{"compound": "H_i in a-In-Ga-Zn-O (In:Ga:Zn = 1:1:4)", "system": "mean across 4 OH sites, each with 1 Ga and 2 Zn next to its O, Fermi level at the bottom of the conduction band, with respect to ½H2", "method": "HSE06 hybrid DFT", "remark": "a learned potential made the glass; not checked against measurements", "defect formation energy, q = +1 [eV]": -0.63}
{"compound": "SiHBr on Mo(321)", "method": "rev-vdW-DF2", "remark": "this method missed its lab check; some starts fell apart, so it may be short-lived", "E_form (ref. SiH4(g), HBr(g), H2(g)) [eV]": -3.25}
{"compound": "RuF on O/Ru(0001) at an O precoverage of 11.8 atoms/nm²", "system": "surface cell area 1.02 nm²", "method": "RPBE//rev-vdW-DF2", "remark": "the same calculation in rev-vdW-DF2 missed its lab check on clean surfaces", "formation energy E_f with respect to solid ruthenium and gaseous HF and H2 [eV]": 1.24, "change in E_ads with respect to the pristine surface (positive = less strongly bound) [eV]": 0.98}
{"compound": "BOC(CF3)(CHC(CF3)(O)) adsorbed on the Ir (211) facet", "method": "r2SCAN+rVV10//rev-vdW-DF2", "remark": "the same calculation in rev-vdW-DF2 missed its lab check", "formation energy with gas-phase BH3, H2O, CH4, HF and H2 molecules as reference [eV]": 5.23}
{"compound": "interstitial Cl in amorphous In-Ga oxide (In:Ga = 1:1)", "system": "at a site where it rests at charge -1 as a chloride ion, with Cl bonded to In at 2.63 Å, In at 2.67 Å, Ga at 2.70 Å, Fermi level at the conduction band minimum, against ½Cl2", "method": "DD-PBE0", "remark": "a learned potential made the glass; not checked against measurements; one site in one model", "defect formation energy, q = -1 [eV]": -1.26}
{"compound": "Ti(CH3CH(CH3)O) adsorbed on N/Ti-terminated TiN(100)", "method": "RPBE//rev-vdW-DF2", "remark": "the same calculation in rev-vdW-DF2 missed its lab check", "formation energy taking Ti(s), CH4(g), H2O(g) and H2(g) as the reference states [eV]": 3.19}
{"compound": "Al(N(CH3)2)3F adsorbed on Al/Ir-terminated IrAl(110)", "method": "RPBE//rev-vdW-DF2", "remark": "the same calculation in rev-vdW-DF2 missed its lab check", "formation energy referenced to solid Al and gas-phase CH4, NH3, HF and H2 [eV]": 5.01}
{"compound": "CH on Rh(211)", "method": "rev-vdW-DF2", "remark": "this method missed its lab check", "formation energy relative to CH4(g) and H2(g) [eV]": 0.53}
{"compound": "CN adsorbed on Si-terminated hexagonal MoSi2(10-11)", "method": "r2SCAN+rVV10//rev-vdW-DF2", "remark": "the same calculation in rev-vdW-DF2 missed its lab check; the surface itself rearranges", "E_form (ref. CH4(g), NH3(g), H2(g)) [eV]": 2.13}
{"compound": "HCO adsorbed on θ-CuAl2(001) with Al termination", "method": "rev-vdW-DF2", "remark": "this method missed its lab check", "E_form (ref. CH4(g), H2O(g), H2(g)) [eV]": 0.56}
{"compound": "Cl on O's site in amorphous In-Zn oxide (In:Zn = 1:3)", "system": "mean over sites, Fermi level at the conduction band minimum, against ½Cl2 and ½O2", "method": "HSE06 hybrid DFT", "remark": "a learned potential made the glass; not checked against measurements; the sites that gave a value needn't be typical; some sites trap no further electrons; some of its traps are shallow in r2SCAN, and may ionise in a larger cell", "defect formation energy, q = -1 [eV]": 4.16}
{"compound": "low-density a-InGaZnO4 (5.24 g/cm³) with interstitial O", "system": "at a site where it rests at charge 0 as a peroxide ion, with O bonded to Zn at 1.96 Å, Zn at 2.10 Å, In at 2.23 Å, and O bonded to Zn at 2.01 Å, In at 2.32 Å, Fermi level at the conduction band minimum, against ½O2", "method": "r2SCAN meta-GGA", "remark": "a learned potential made the glass; not checked against measurements, and a related check on crystals missed; a single hole may be bound too weakly; one site in one model", "defect formation energy, q = -1 [eV]": 0.02}